First-principles data

Formula & Space group & Theory & Mixing energy relative to K₂TlTaSe₄ and Cs₂TlTaSe₄ in the I-42m structure [meV per atom] \\
\hline
CsKTlTaSe₄ & #23 & B3PW91 & 1.764 \\